DFT results

Gold at an interstitial site (Au(i)) in boron carbide (B4C) in Cm (under the most favourable growth conditions for the dopant, Δμ_Au = 0 eV relative to the elemental phase) was studied in r2SCAN with HSE06 band edges (remark: a lower state may be missing; an unsure finite-size correction; not checked against measurements), where its formation energy at the VBM for charge state +3 equals 7.02 eV, its formation energy at the VBM for charge state +2 equals 6.76 eV and its formation energy at the VBM for charge state -4 equals 21.50 eV.

Within r2SCAN+rVV10 with HSE06 band edges, molybdenum at an interstitial site (Mo(i)) in Mg3CdTe4 in P-43m (ordered alloy, at the chemical-potential limit that minimizes the defect formation energy, μ_Mo = 0 eV referenced to the element) (remark: a lower state may be missing; an unsure finite-size correction; not checked against measurements) is found to have a formation energy at the VBM for charge state +4 of 1.46 eV and a formation energy at the VBM for charge state +3 of 0.76 eV.

Within r2SCAN with HSE06 band edges, Zn on Ba's site in rhombohedral BaTiO3 in R3m (in the growth that favours it most, with chemical potentials relative to the elements of -2.18 eV for Zn and -5.79 eV for Ba) (remark: not checked against measurements) is found to have a formation energy at the VBM for charge state +4 of -0.99 eV, a formation energy at the VBM for charge state +3 of -0.34 eV, a formation energy at the VBM for charge state +2 of 0.27 eV, a formation energy at the VBM for charge state 0 of 1.88 eV and a ΔH_f (E_F = E_VBM + E_g/2) of 1.88 eV.

Within r2SCAN+rVV10 with HSE06 band edges, erbium replacing aluminum (Er(Al)) in Al4Sb3As in P-43m (atomically ordered alloy, growth limit most favourable to defect formation, erbium and aluminum chemical potentials of -2.35 and 0 eV, respectively, measured from the elements) (remark: not converged with the cell's size; the guest's 4f shell is frozen; not checked against measurements) is found to have a formation energy at the VBM for charge state +1 of 2.27 eV.

Cu on Al's site in InAlP2 in P-4m2 (in the growth that favours it most, with chemical potentials relative to the elements of -0.08 eV for Cu and -1.28 eV for Al) was studied in r2SCAN with HSE06 band edges (remark: not checked against measurements), where its formation energy at the VBM for charge state +1 equals 1.76 eV, its formation energy at the VBM for charge state -1 equals 2.35 eV, its formation energy at the VBM for charge state -2 equals 3.49 eV and its ΔH_f (E_F = E_VBM + E_g/2) equals 1.22 eV.

Phosphorus replacing nitrogen (P(N)) in Al7BN8 in Cm (ordered alloy, Wyckoff position 2a, neighbors: 1 B + 3 Al, mean distance 1.83 Å, optimal growth conditions for incorporation on this site, element-referenced chemical potentials P: 0 eV, N: -1.76 eV) was studied in r2SCAN with HSE06 band edges (remark: the host itself is unstable; the chemical potentials are unsure; not checked against measurements), where its formation energy at the VBM for charge state +2 equals -0.27 eV, its formation energy at the VBM for charge state +1 equals 1.22 eV, its formation energy at the VBM for charge state 0 equals 2.38 eV and its ΔH_f (E_F = E_VBM + E_g/2) equals 2.38 eV.

Within r2SCAN with HSE06 band edges, cobalt replacing gallium (Co(Ga)) in corundum-type gallium oxide (at the chemical-potential limit giving the lowest formation energy, Δμ(Co) = -1.77 eV, Δμ(Ga) = -3.53 eV (elemental references)) (remark: not checked against measurements) is found to have a formation energy at the VBM for charge state +2 of -1.94 eV, a formation energy at the VBM for charge state +1 of -1.11 eV, a formation energy at the VBM for charge state 0 of 0.42 eV, a formation energy at the VBM for charge state -1 of 3.73 eV and a ΔH_f (E_F = E_VBM + E_g/2) of 0.42 eV.

Within r2SCAN with HSE06 band edges, interstitial Zn in MgAl2O4 spinel in Fd-3m (in the growth that favours it most, with chemical potentials relative to the elements of 0 eV for Zn) (remark: a lower state may be missing; not checked against measurements) is found to have a formation energy at the VBM for charge state +2 of -3.39 eV, a formation energy at the VBM for charge state +1 of 2.71 eV, a formation energy at the VBM for charge state 0 of 8.79 eV, a formation energy at the VBM for charge state -1 of 15.99 eV, a formation energy at the VBM for charge state -2 of 22.80 eV and a ΔH_f (E_F = E_VBM + E_g/2) of 3.79 eV.

Within r2SCAN+rVV10 with HSE06 band edges, bromine at the arsenic position in cubic In3AlAs4 in P-43m, cubic (ordered alloy, under the most favorable growth conditions for the defect, Δμ_Br = -1.55 eV and Δμ_As = -0.72 eV relative to the elemental phases) (remark: not checked against measurements) is found to have a formation energy at the VBM for charge state +2 of -0.08 eV and a ΔH_f (E_F = E_VBM + E_g/2) of 0.96 eV.

Within r2SCAN with HSE06 band edges, Rh on Ga's site in luzonite Ga3AlAs4 in P-43m (an ordered alloy, in the growth that favours it most, with chemical potentials relative to the elements of -1.3 eV for Rh and -0.68 eV for Ga) (remark: the defect may not keep this charge in a larger cell; not checked against measurements) is found to have a formation energy at the VBM for charge state -3 of 7.29 eV.

Within r2SCAN+rVV10 with HSE06 band edges, potassium at an interstitial site (K(i)) in sphalerite zinc telluride (under the most favourable growth conditions for the dopant, Δμ_K = -1.5 eV relative to the elemental phase) (remark: a lower state may be missing; not checked against measurements) is found to have a formation energy at the VBM for charge state +1 of 1.12 eV and a ΔH_f (E_F = E_VBM + E_g/2) of 2.29 eV.

Interstitial Mn in HfZrO4 in P-1 (an ordered alloy, with the pure elements as reservoirs) was studied in hybrid DFT (HSE06) (remark: a lower state may be missing; a hybrid suits this metal reservoir poorly; not checked against measurements), where its formation energy at the VBM for charge state 0 equals 3.71 eV and its formation energy at the VBM for charge state -1 equals 8.65 eV.

Within r2SCAN+rVV10 with HSE06 band edges, vanadium replacing molybdenum in 2H-molybdenum diselenide (at the chemical-potential limit giving the lowest formation energy, Δμ(V) = -2.57 eV, Δμ(Mo) = -2.25 eV (elemental references)) (remark: the defect may not keep this charge in a larger cell; not checked against measurements) is found to have a formation energy at the VBM for charge state +1 of 0.77 eV.

Calcium replacing germanium (Ca(Ge)) in zinc-blende GeSi (at the chemical-potential limit giving the lowest formation energy, Δμ(Ca) = -1.65 eV, Δμ(Ge) = 0 eV (elemental references)) was studied in r2SCAN with HSE06 band edges (remark: not converged with the cell's size; not checked against measurements), where its formation energy at the VBM for charge state +2 equals 4.52 eV and its formation energy at the VBM for charge state +1 equals 4.42 eV.

Within hybrid DFT (HSE06), platinum replacing niobium (Pt(Nb)) in B-niobium pentoxide in C2/c (μ_i = μ_i(pure element) for every species) (remark: a lower state may be missing; a hybrid suits this metal reservoir poorly; not checked against measurements) is found to have a formation energy at the VBM for charge state -2 of 14.57 eV and a formation energy at the VBM for charge state -3 of 18.15 eV.

Within r2SCAN with HSE06 band edges, Li on C's site in Si2CN4 in Aea2 (with chemical potentials relative to the elements of -1.95 eV for Li and 0 eV for C) (remark: the host itself is unstable; the chemical potentials are unsure; not converged with the cell's size; an unsure finite-size correction; not checked against measurements) is found to have a formation energy at the VBM for charge state +3 of -0.83 eV and a formation energy at the VBM for charge state -3 of 16.25 eV.

Silver replacing tantalum (Ag(Ta)) in orthorhombic tantalum(V) nitride (8f site, CN = 6 (N), mean bond length 2.09 Å, elemental-referenced Δμ_Ag = 0 eV and Δμ_Ta = -1.68 eV) was studied in r2SCAN with HSE06 band edges (remark: not checked against measurements), where its formation energy at the VBM for charge state +4 equals 4.08 eV, its formation energy at the VBM for charge state +3 equals 4.52 eV, its formation energy at the VBM for charge state +2 equals 4.70 eV, its formation energy at the VBM for charge state 0 equals 7.91 eV, its formation energy at the VBM for charge state -1 equals 9.15 eV and its formation energy at the VBM for charge state -2 equals 10.07 eV.

Iridium replacing cadmium (Ir(Cd)) in greenockite (cadmium sulfide) (at the chemical-potential limit giving the lowest formation energy, Δμ(Ir) = 0 eV, Δμ(Cd) = -0.7 eV (elemental references)) was studied in r2SCAN+rVV10 with HSE06 band edges (remark: not checked against measurements), where its formation energy at the VBM for charge state +2 equals 1.25 eV, its formation energy at the VBM for charge state +1 equals 1.76 eV, its formation energy at the VBM for charge state 0 equals 2.83 eV, its formation energy at the VBM for charge state -1 equals 5.20 eV, its formation energy at the VBM for charge state -2 equals 8.20 eV and its ΔH_f (E_F = E_VBM + E_g/2) equals 2.83 eV.

Within r2SCAN with HSE06 band edges, tantalum replacing gallium (Ta(Ga)) in Ga7AlAs8 in F-43m (chemically ordered alloy, host site 4a with 4-fold As coordination, d_avg = 2.46 Å, in the growth limit that most favors the defect, μ_Ta = -0.51 eV and μ_Ga = -0.14 eV vs. the elements) (remark: not checked against measurements) is found to have a formation energy at the VBM for charge state +2 of 1.79 eV, a formation energy at the VBM for charge state +1 of 2.03 eV, a formation energy at the VBM for charge state 0 of 2.63 eV, a formation energy at the VBM for charge state -2 of 6.59 eV and a ΔH_f (E_F = E_VBM + E_g/2) of 2.63 eV.

Arsenic at an interstitial site (As(i)) in 3C-gallium phosphide (under the most favourable growth conditions for the dopant, Δμ_As = 0 eV relative to the elemental phase) was studied in r2SCAN with HSE06 band edges (remark: a lower state may be missing; the guest may have taken a host atom's site; not checked against measurements), where its formation energy at the VBM for charge state 0 equals 4.06 eV, its formation energy at the VBM for charge state -1 equals 5.44 eV and its ΔH_f (E_F = E_VBM + E_g/2) equals 4.06 eV.

Within r2SCAN with HSE06 band edges + a polaron self-interaction correction, sodium replacing zirconium (Na(Zr)) in zircon (ZrSiO4) (at the chemical-potential limit giving the lowest formation energy, Δμ(Na) = -2.66 eV, Δμ(Zr) = -9.25 eV (elemental references)) (remark: not checked against measurements) is found to have a formation energy at the VBM for charge state -2 of 9.59 eV.

Within r2SCAN+rVV10 with HSE06 band edges, interstitial N in rock-salt PbSe in Fm-3m (in the growth that favours it most, with chemical potentials relative to the elements of -1.03 eV for N) (remark: a lower state may be missing; not checked against measurements) is found to have a formation energy at the VBM for charge state -1 of 4.19 eV, a formation energy at the VBM for charge state -2 of 5.88 eV, a formation energy at the VBM for charge state -3 of 6.00 eV and a ΔH_f (E_F = E_VBM + E_g/2) of 3.83 eV.

Within r2SCAN with HSE06 band edges, iridium replacing indium (Ir(In)) in wurtzite indium nitride (Δμ_Ir = -1.17 eV, Δμ_In = 0 eV, relative to the elemental phases) (remark: an unsure finite-size correction; the defect may not keep this charge in a larger cell; not checked against measurements) is found to have a formation energy at the VBM for charge state +4 of 2.41 eV.

Within r2SCAN with HSE06 band edges, magnesium replacing indium (Mg(In)) in InAl3P4 in P-43m (atomically ordered alloy, growth limit most favourable to defect formation, magnesium and indium chemical potentials of -1.25 and -0.57 eV, respectively, measured from the elements) (remark: not checked against measurements) is found to have a formation energy at the VBM for charge state +1 of 2.38 eV, a formation energy at the VBM for charge state -1 of 1.75 eV and a ΔH_f (E_F = E_VBM + E_g/2) of 0.55 eV.

Within r2SCAN with HSE06 band edges, interstitial Pt in wurtzite BeO in P63mc (in the growth that favours it most, with chemical potentials relative to the elements of 0 eV for Pt) (remark: a lower state may be missing; not checked against measurements) is found to have a formation energy at the VBM for charge state +1 of 8.31 eV, a formation energy at the VBM for charge state 0 of 11.91 eV, a formation energy at the VBM for charge state -2 of 25.62 eV and a ΔH_f (E_F = E_VBM + E_g/2) of 11.91 eV.

La on Hf's site in HfO2 in P42/nmc (in the growth that favours it most, with chemical potentials relative to the elements of -8.22 eV for La and -9.07 eV for Hf) was studied in r2SCAN with HSE06 band edges (remark: not checked against measurements), where its formation energy at the VBM for charge state +1 equals 1.19 eV.

Within r2SCAN with HSE06 band edges + a hydrogenic model with r2SCAN's band mass, sodium at an interstitial site (Na(i)) in Al8SbAs7 in F-43m (ordered alloy, at the chemical-potential limit that minimizes the defect formation energy, μ_Na = -0.66 eV referenced to the element) (remark: a lower state may be missing; not checked against measurements) is found to have a formation energy at the VBM for charge state 0 of 1.99 eV.

Within r2SCAN with HSE06 band edges, sulfur replacing phosphorus (S(P)) in GaAl3P4 in P-43m (atomically ordered alloy, growth limit most favourable to defect formation, sulfur and phosphorus chemical potentials of -1.78 and -1.05 eV, respectively, measured from the elements) (remark: not checked against measurements) is found to have a formation energy at the VBM for charge state +1 of -1.02 eV and a ΔH_f (E_F = E_VBM + E_g/2) of 0.14 eV.

Within r2SCAN with HSE06 band edges, lanthanum replacing aluminum (La(Al)) in InAl3As4 in P-43m (atomically ordered alloy, growth limit most favourable to defect formation, lanthanum and aluminum chemical potentials of -3.61 and -1.22 eV, respectively, measured from the elements) (remark: not converged with the cell's size; the defect may not keep this charge in a larger cell; not checked against measurements) is found to have a formation energy at the VBM for charge state -1 of 4.83 eV and a formation energy at the VBM for charge state -2 of 7.49 eV.

Bi on As's site in Al2SbAs in P-4m2 (an ordered alloy, in the growth that favours it most, with chemical potentials relative to the elements of 0 eV for Bi and -1.22 eV for As) was studied in r2SCAN+rVV10 with HSE06 band edges (remark: not checked against measurements), where its formation energy at the VBM for charge state 0 equals 0.03 eV and its ΔH_f (E_F = E_VBM + E_g/2) equals 0.03 eV.

Within r2SCAN+rVV10 with HSE06 band edges, Se on Sb's site in AlSb in F-43m (in the growth that favours it most, with chemical potentials relative to the elements of -1.65 eV for Se and -0.48 eV for Sb) (remark: not checked against measurements) is found to have a formation energy at the VBM for charge state +1 of -0.12 eV, a formation energy at the VBM for charge state 0 of 1.44 eV and a ΔH_f (E_F = E_VBM + E_g/2) of 0.75 eV.

Within hybrid DFT (HSE06), phosphorus replacing tungsten (P(W)) in tungsten trioxide (WO3) in P2_1/c (μ_i = μ_i(pure element) for every species) (remark: a hybrid suits this metal reservoir poorly; not checked against measurements) is found to have a formation energy at the VBM for charge state +2 of 0.06 eV.